DFT results

- YWN₃ (space group C2/c), Fe-for-Y substitution: the study of a defect (r²SCAN, against HSE06's band edges) E_f(defect) at E_F = (E_V + E_C)/2 for the most favorable chemical potentials 2.96 eV
- MgGeAs₂ (space group I4̄2d), Cr-for-Ge substitution: the study of a defect (r²SCAN, against HSE06's band edges) E_f(defect) at E_F = (E_V + E_C)/2 for the most favorable chemical potentials 1.40 eV